Calculated properties

crystal; symmetry; case; theory; remark; result
ScSb3Se3Te3; Cm; Pb replacing Sb (site 2 of 3), 1-in-9 replacement; LDA; doubtful; "total magnetic moment per cell 0.000 Bohr magnetons; max. atomic spin moment ms 0.000 Bohr magnetons"
O1-nickel dioxide; P-3m1; Na replacing Ni, 1-in-9 replacement; PBEsol+SOC; -; "total magnetic moment per cell 2.997 Bohr magnetons; max. atomic spin moment ms 0.326 Bohr magnetons; magnitude of the largest atomic orbital magnetic moment 0.002 Bohr magnetons"
magnesium silicide; Fm-3m; Se replacing Si, 1-in-16 replacement; PBEsol; doubtful; "total magnetic moment per cell 0.480 Bohr magnetons; max. atomic spin moment ms 0.009 Bohr magnetons"
In2GaP3; P-4m2; neutral Ga vacancy, 24-atom cell; PBEsol; doubtful; "total magnetic moment per cell 0.155 Bohr magnetons; max. atomic spin moment ms 0.041 Bohr magnetons"
2H-YCuO2; P63/mmc; Zn replacing Cu, 1-in-8 replacement; r2SCAN; -; "total magnetic moment per cell 1 Bohr magnetons; max. atomic spin moment ms 0.173 Bohr magnetons"
wurtzite ZnSe; P63mc; Bi substituting for Se, 1 in 18; PBEsol+U; -; "total magnetic moment per cell 0.921 Bohr magnetons; max. atomic spin moment ms 0.245 Bohr magnetons"
MnNi14As; P4/mmm; neutral Ni monovacancy (site 1 of 5), supercell of 32 atoms; PBEsol; doubtful; total magnetic moment per cell 18.39 Bohr magnetons
In3Ga5N8; Cm; neutral Ga vacancy (site 3 of 3), 32-atom cell; r2SCAN; -; "total magnetic moment per cell 3 Bohr magnetons; max. atomic spin moment ms 0.651 Bohr magnetons"
CuAu-ordered copper aluminum diselenide; P-4m2; Ni replacing Cu, 1-in-8 replacement; PBEsol+SOC; -; "total magnetic moment per cell 0.943 Bohr magnetons; max. atomic spin moment ms 0.476 Bohr magnetons; magnitude of the largest atomic orbital magnetic moment 0.074 Bohr magnetons"
zinc-blende cadmium selenide; -; Zr replacing Cd, 1-in-16 replacement; PBEsol; doubtful: the moment doesn't fit the electron count, so bands are partly filled on this k-mesh; "total magnetic moment per cell 1.037 Bohr magnetons; max. atomic spin moment ms 0.534 Bohr magnetons"
Mg2ScNbO6; R3; Sn replacing Nb, 1-in-4 replacement; TM; -; "total magnetic moment per cell 1 Bohr magnetons; max. atomic spin moment ms 0.094 Bohr magnetons"
Hg2NiTeO6; R-3; neutral Hg monovacancy, supercell of 40 atoms; BEEF-vdW; not the ground state; "total magnetic moment per cell 9.998 Bohr magnetons; max. atomic spin moment ms 1.695 Bohr magnetons"
lithium titanium pyrophosphate; P21; Ge replacing P (site 2 of 2), 1-in-8 replacement; vdW-DF-C09; -; "total magnetic moment per cell 3 Bohr magnetons; max. atomic spin moment ms 0.811 Bohr magnetons"
Ga2Se3; I41md; neutral Se-on-Ga antisite, 40-atom cell; r²SCAN+rVV10; -; "total magnetic moment per cell 1 Bohr magnetons; max. atomic spin moment ms 0.333 Bohr magnetons"
Mg2MoInO6; R3; Be replacing Mg (site 1 of 2), 1-in-8 replacement; r²SCAN+D3(BJ)-ATM; -; "total magnetic moment per cell 4 Bohr magnetons; max. atomic spin moment ms 0.609 Bohr magnetons"
titanite-type CaGe2O5; C2/c; In replacing Ge (4-fold site), 1-in-8 replacement; r²SCAN+D3(BJ); -; "total magnetic moment per cell 1 Bohr magnetons; max. atomic spin moment ms 0.253 Bohr magnetons"